{"compound": "one Sn atom on free-standing monolayer 1T-HfS2 with two S vacancies, one in each face and as close as they can be", "system": "where it lands", "method": "r2SCAN+rVV10", "remark": "the spin state depends on the k-mesh", "local magnetic moment on the Sn atom from Hirshfeld partitioning [Bohr magnetons]": 0.99, "net magnetic moment (spin) [Bohr magnetons]": 4}
{"compound": "Sn adatom on a free-standing 1T-TiS₂ monolayer with a nearest-neighbour S divacancy across the layer, one vacancy in the top and one in the bottom face", "system": "in its most strongly bound position", "method": "r2SCAN+rVV10", "remark": "the spin state depends on the k-mesh", "local magnetic moment on the Sn atom from Hirshfeld partitioning [Bohr magnetons]": 0.04, "net magnetic moment (spin) [Bohr magnetons]": 3.99}